DFT results

InGa3Se3S [Pm] by HSE06+D3 → volume per atom 26 Å³/atom
WTaS$_{3}$Se [#6] by LDA → average DOS within approximately ±0.4 eV of the Fermi level 0.473 states/eV per atom
GaCoGe [#216] by WC → average DOS within approximately ±0.2 eV of the Fermi level 0.650 states/eV per atom, mean carrier speed at the Fermi energy 5.879 10⁵ m/s
BiSb$_{3}$Se$_{4}$Cl$_{4}$ [#8] by rVV10 → volume per atom 29 Å³/atom